DFT results

compound; symmetry; method; calculated density [g cm⁻³]; average nearest-neighbor distance [Å]; lattice constant a [Å]; c-axis lattice parameter [Å]; average distance from the K site to its 2 nearest neighbors [Å]
KSrN; P4_2/mmc; DFT (PBE); 2.845; 2.632; 4.907; 6.824; 2.453